With transition-state theory on ωB97M-V//r2SCAN+rVV10, we obtain for the etch step (*Ge)2(*SiH)Ge(OH) + H2O(g) → (*Ge)2Ge(OH)2 + *SiH2 (H2O breaking the Ge-Si dimer bond) on Si0.5Ge0.5(100)-(2×1), with one H on each dimer atom (1.22 nm² cell) (remark: r2SCAN+rVV10 missed its lab check on barriers; one random arrangement of the alloy) a log10 of the rate of crossing the barrier in s⁻¹ (from the gas at 1 Torr, per free site, 25 °C) of -15.5, a log10 of the rate of crossing the barrier in s⁻¹ (from the gas at 1 Torr, per free site, 250 °C) of -7.8, a log10 of the rate of crossing the barrier in s⁻¹ (from the gas at 1 Torr, per free site, 600 °C) of -3.6, a log10 of the rate constant of crossing the barrier in s⁻¹ (from the adsorbed state, 25 °C) of -13.5, a log10 of the rate constant of crossing the barrier in s⁻¹ (from the adsorbed state, 250 °C) of -2.5 and a log10 of the rate constant of crossing the barrier in s⁻¹ (from the adsorbed state, 600 °C) of 3.3.

Calculations on CHCCH adsorbed on Rh(111) with RPBE//rev-vdW-DF2 (remark: the same calculation in rev-vdW-DF2 missed its lab check) yield a formation energy (against CH4(g) and H2(g)) of 4.18 eV.

With r2SCAN, we obtain for Si on Sn's site in rutile SnO2 [P42/mnm] (charge 0) (remark: such values missed their lab check) an initial-state O 1s binding-energy shift from the perfect crystal (mean over 4 atoms 1.8 Å from the defect's centre) of -0.06 eV, an initial-state O 1s binding-energy shift from the perfect crystal (mean over 2 atoms 1.9 Å from the defect's centre) of -0.13 eV, an initial-state O 1s binding-energy shift from the perfect crystal (mean over 2 atoms 3.6 Å from the defect's centre) of -0.07 eV, an initial-state O 1s binding-energy shift from the perfect crystal (one atom 3.7 Å from the defect's centre) of -0.03 eV and an initial-state O 1s binding-energy shift from the perfect crystal (mean over 4 atoms 3.8 Å from the defect's centre) of 0.13 eV.

Calculations on shear displacement by [001] across the (110) plane in cubic Mo [Im-3m, cubic] with r2SCAN (remark: not checked against measurements) yield a unstable stacking fault energy (relaxed only along the normal) of 2667 mJ/m², a fraction of the slip at the energy's maximum (relaxed only along the normal) of 0.5 and a greatest restoring stress (relaxed only along the normal) of 26.78 GPa.

Calculations on anatase TiO2 with 2 Ce for Ti in 8 formula units (one quasi-random cell, stress-free, space group P-1, the ideal anatase cell's axes a ≤ b, single domain at 0 K and fixed strain) with PBEsol (remark: the same calculation in r2SCAN+rVV10 missed its lab check; the anatase cell is partly reconstructed) yield a lowest principal static permittivity of 30.1, a middle principal static permittivity of 33.5 and a highest principal static permittivity of 91.3.

Calculations on the gas-phase ion-pair formation e⁻ + WSF3 → WSF2⁺ + F⁻ + e⁻ with ωB97M-V//ωB97X-D3(BJ) (remark: not checked against measurements) yield a thermochemical threshold energy at 0 K of 10.33 eV.

Calculations on the gas-phase ion-pair formation e⁻ + CF3OCF=CF2 → CF2CFO⁻ + CF3⁺ + e⁻ (parent molecule: perfluoro(methyl vinyl ether)) with PBE0-D3(BJ)//ωB97X-D3(BJ) (remark: not checked against measurements) yield a thermochemical threshold energy at 0 K of 9.34 eV.

With PBEsol, we obtain for tetragonal (P42/nmc) HfO2 with Y on 12.5% of the cation sites and compensating vacancies on 3.12% of the O sites, with the dopants filling adjacent cation planes in turn, normal to the polar phase's a axis (stress-free, Hf28Y4O62 cell) (remark: not checked against measurements; the tetragonal cell is distorted, and is tetragonal only on average) a mean optical permittivity of 5.01.

With r2SCAN + one-dimensional multiphonon theory with HSE06 coupling, we obtain for interstitial Pt in β-Si3N4 (N↑ − N↓ equivalent to 0 μB at q = +2 and 1 μB at q = +1) (remark: the spin is unsure; a lower electronic state was found; such values missed their lab check badly, and real capture can be far faster) a direct multiphonon capture cross-section at 300 K (hole capture at charge +1) of 9.9e-22 cm².

With r2SCAN+rVV10, we obtain for one Bi atom adsorbed on freestanding graphene with an SW defect (as-landed position, N_sheet = 72 with PBC) a work function (on the atom's side) of 3.99 eV.

Calculations on the aqueous cleavage of the Si-O bond of Si(OSiH3)2F-OSiH3 (a cluster model of SiO2) by HF with H3PO4 (3 further explicit waters, etchant at 1 mol/L, its parts already together, associative path) with ωB97M-V/C-PCM//B3LYP-D4 (remark: this method missed its lab check) yield a Gibbs energy barrier at 25 °C (largest rise from the reactants or any minimum reached first) of 71.3 kJ/mol and a log10 of the Eyring rate per bond in s⁻¹ (25 °C, 1 mol/L of preassociated etchant) of 0.3.

With r2SCAN+rVV10, we obtain for (001)-oriented polar orthorhombic Hf0.5Zr0.5O2 (space group Pca2_1) between short-circuited (110)-oriented molybdenum electrodes (8 cation planes thick, ordered alloy, bcc Mo strained to fit the film, abrupt single-domain model, polarization counted from cubic fluorite, with 1/2 N added for each outermost cation at its top interface, polarized away from the top interface, planes counted from the interface that the polarization points away from) (remark: not checked against measurements) a mean cation Bader charge in cation plane 7 of 2.66 e and a mean cation Bader charge in cation plane 8 of 2.27 e.

Calculations on the CH3CH2CH2C adsorbate on Ru(10-15) with RPBE//rev-vdW-DF2 (remark: the same calculation in rev-vdW-DF2 missed its lab check) yield a formation energy (against CH4(g) and H2(g)) of 3.45 eV.

Calculations on an extra Li atom in amorphous SiO2 of low density (charge +1, mean over cells) with r2SCAN (remark: not checked against measurements; the glass is a bond-switching model) yield a barrier to migrate 10 Å from its lowest site of 0.64 eV.

With r2SCAN+rVV10, we obtain for the etch step (*NH)(*O)2SiF + HF(g) → (*O)2SiF2···*NH2 (HF adding across the Si-N back bond; NH in place of one of the site's O neighbours) on OH-covered SiO2 (101) surface (α-cristobalite model) with 4.9 (Si-O)3Si-OH groups per nm² (1.63 nm² surface cell) a Si-F distance at the transition state (a bond that the reaction forms) of 2.09 Å, a N-H distance at the transition state (a bond that the reaction forms) of 1.22 Å, a F-H distance at the transition state (a bond that the reaction breaks) of 1.22 Å and a lower bound on the transition state's imaginary frequency of 693 cm-1.

With DD-RSH-CAM, we obtain for Br on Ge's site in diamond-cubic Ge [Fd-3m] a distance from the Br atom to its nearest neighbour, Ge (charge 0) of 2.61 Å, a displacement of the Br atom from the lattice site (charge 0) of 0.94 Å, a distance from the Br atom to its nearest neighbour, Ge (charge -1) of 2.48 Å and a displacement of the Br atom from the lattice site (charge -1) of 1.43 Å.

With HSE06 at r2SCAN's lattice, we obtain for As-site C in CuAu-I ordered GaInAs2 (In and Ga in alternate (001) planes (the real alloy is mostly random), charge -1, C2v symmetry, local vibrational mode: the highest of 3) a harmonic wavenumber (64-site cell, one k-point) of 571 cm-1.

Calculations on an O vacancy with one H inside, in amorphous InZnO (cation ratio In:Zn = 5:1) with HSE06 (relaxed in HSE06) (remark: a learned potential made the glass; not checked against measurements; in r2SCAN it would probably ionise first at some sites) yield a standard deviation over sites of the lowest single-hop barrier (charge +1, from H on metal to a hydroxyl) of 0.37 eV.

Calculations on loss of one Cl atom from adsorbed SiBr2Cl2 to the surface, forming SiBr2Cl* and Cl*, on Si-terminated NbSi2(10-12) with harmonic transition-state theory on rev-vdW-DF2 (remark: this method missed its lab check on barriers; a lower path, on which other bonds change too, may exist) yield a log10 of the forward rate constant in s⁻¹ (200 °C) of 8.6, a log10 of the forward rate constant in s⁻¹ (300 °C) of 9.3, a log10 of the forward rate constant in s⁻¹ (400 °C) of 9.7, a log10 of the backward rate constant in s⁻¹ (300 °C, per site at unit coverages) of -2.8 and a log10 of the reaction probability per collision from the gas (300 °C) of -4.0.

With r2SCAN+rVV10, we obtain for an inhibitor layer of aniline (bound by aniline → C6H6N* + H*, opening a bond of the surface) on Si(100)-(2×1) with two H per dimer, one on each dimer atom (0.8 molecules per nm² in a 1.18 nm² surface cell) (remark: this layer may not form) a highest occupied level of the slab (relative to vacuum) of -5.15 eV and a lowest unoccupied level of the slab (relative to vacuum) of -3.45 eV.

Calculations on gaseous CH2NHMe (name: methylaminomethyl radical) with CCSD(T)//ωB97X-D3(BJ) (remark: more diffuse functions might bind the anion more; the ion is at best metastable) yield an adiabatic electron affinity of -0.41 eV.

Calculations on bilayer MoSi2N4 in the parallel AbBcBbA BcCaCcB configuration (stacking listed bottom to top, anions in uppercase) with rev-vdW-DF2 (remark: not checked against measurements) yield an electrostatic potential step (vacuum above minus below) of 135.9 mV, an interlayer shear mode of rigid layers of 17.5 cm-1, an interlayer breathing mode of rigid layers of 32.4 cm-1 and a mean electrostatic potential at the upper layer's atoms minus the lower's of 132.3 mV.

Calculations on Mg hopping between interstitial positions in monoclinic ZnGaInO4 [P2/m, monoclinic] (with its cations ordered, path: the lowest for long-range travel along one line, charge +2) with PBEsol (remark: not checked against measurements) yield a lowest principal value of the saddle's elastic dipole less the ground state's orientation average (positive if it expands the crystal) of -6.8 eV, a middle principal value of the saddle's elastic dipole less the ground state's orientation average (positive if it expands the crystal) of -0.7 eV and a highest principal value of the saddle's elastic dipole less the ground state's orientation average (positive if it expands the crystal) of 5.2 eV.

Calculations on Mg at the Cu(111)/TaN(0001) coincidence interface with N-terminated WC-type TaN (0.66 nm² of interface per solute atom, surface cell ratio 4:3, relative rotation 30°, residual TaN strain -0.6% / -0.6%) with r2SCAN (remark: not checked against measurements; an idealized interface, with no sites tried inside the TaN) yield a segregation energy from a substitutional site in bulk Cu (negative if bound) (most stable site) of -1.16 eV.

With scalar-relativistic r2SCAN, we obtain for an isolated pair of neutral Ni and Tl atoms (lowest electronic state found, positive if the Tl end is positive) a dipole moment (1.4 Å apart) of 1.01 D, a dipole moment (1.5 Å apart) of 0.90 D, a dipole moment (1.6 Å apart) of 0.76 D, a dipole moment (1.8 Å apart) of 0.43 D, a dipole moment (2 Å apart) of 0.51 D and a dipole moment (2.2 Å apart) of 0.74 D.

With harmonic transition-state theory on r2SCAN+rVV10//rev-vdW-DF2, we obtain for the decomposition of chemisorbed or physisorbed Co(C2H5)Cl to surface-bound Co(C2H4)Cl and H on Al/Co-terminated CoAl(110) (remark: the same calculation in rev-vdW-DF2 missed its lab check on barriers; the energy of spin polarization is rev-vdW-DF2's; the program warned about an electronic state; may be too high, as its change with spin is borrowed; the barrier may be too low, as DFT didn't follow the whole path; the slab's lower magnetic state isn't used) a log10 of the forward rate constant in s⁻¹ (200 °C) of 10.7, a log10 of the forward rate constant in s⁻¹ (300 °C) of 10.8, a log10 of the forward rate constant in s⁻¹ (400 °C) of 10.9 and a log10 of the backward rate constant in s⁻¹ (300 °C, per site at unit coverages) of 2.5.

With LDA on r2SCAN+rVV10 geometries, we obtain for a free-standing (111) film of 5 cation layers cut from polar orthorhombic (Pca21) Hf0.5Zr0.5O2 (polar axis c, Hf and Zr in alternate planes, with 1 × (O added as a peroxide) on each face per 45 Å² cell) (remark: not checked against measurements) an energy of the crystal that it was cut from relative to the bulk monoclinic (P21/c) phase of 43.3 meV per cation and a vacuum level at the polarization's positive face minus that at its negative face of -1.73 eV.

Calculations on a C atom (in C8H25MoN4; bonded to 3 H and N; one of 8 alike) of reacted Mo(NMe2)4 (turned into C8H25MoN4 (with H from the slab, on O)) on amorphous Al2O3 with 7.2 OH per nm² (coverage 0.90 per nm²) with r2SCAN on r2SCAN+rVV10 geometries (remark: one small patch, and a learned potential made the glass; the surface is metastable, as it has a lower form; other products may be lower) yield a Bader charge of C (ground state) of 0.39 e, a Bader charge of C (with the core hole, counting its charge) of -0.80 e, an adsorbate's gain of Bader electrons with the core hole (which overstates the charge transfer) of 0.11 and a range of the initial-state C 1s shifts over the like atoms (highest less lowest) of 0.69 eV.

As measured, AuLu (Pm-3m) has a = 3.495 Å (CsCl type, 298 K). Calculations on B2 AuLu [Pm-3m, cubic] with PBEsol yield a lattice constant a of 3.478 Å.

With LC-ωPBE-D3(BJ)/SMD//B3LYP-D4, we obtain for the aqueous cleavage of the Hf-N bond of Hf(NH2)3-NHHf(NH2)3 (a cluster model of a nitrogen-rich nitride of Hf) by H2O2 (keeping its O-O bond) (3 extra explicit H2O, [etchant] = 1 M, incoming ligand coordinates to the metal first) (remark: this method missed its lab check; rough, as its top isn't a saddle; the metal has fewer neighbors than in many solids, so may react far more easily than its film; the metal may hold too few waters; ωB97M-V's barriers on metals are below measured ones; forms with a further bridge, which can be much lower, were left out) a Gibbs energy barrier at 25 °C (largest rise from the reactants or any minimum reached first, even off the path) of 54.5 kJ/mol and a log10 of the Eyring rate per bond in s⁻¹ (25 °C, 1 mol/L of etchant) of 3.2.

Calculations on RuO4 adsorbed on a full inhibitor layer of 2,2,6,6-tetramethyl-3,5-heptanedione (enol) (bound by Hthd → C11H19O2* + ½ H2; 1.3 per nm²), less one molecule per cell, on Cu (111), bare (cell footprint 1.48 nm², gas pressure set to 10 Pa) with transition-state theory on r2SCAN+rVV10 (remark: not checked against measurements; a better pose may have been missed; the inhibitors move aside, over an unknown barrier; with estimated vibrations) yield a log10 of the equilibrium fractional coverage by the intact molecule, ignoring reactions (250 °C) of 0.0.

With HSE06 on r2SCAN geometries, we obtain for an In atom (bonded to 5 O; 3.79 Å from the defect) at interstitial H (charge +1; as a hydroxyl; nearest metals Ga at 2.4 Å, In at 2.5 Å, Ga at 2.6 Å, In at 2.7 Å and Ga at 2.8 Å) in amorphous InGaO_x (In/Ga = 1/2) (remark: such values missed their lab check, which had only other elements; a learned potential made the glass) a quadrupole coupling C_Q of ¹¹⁵In of -291 MHz.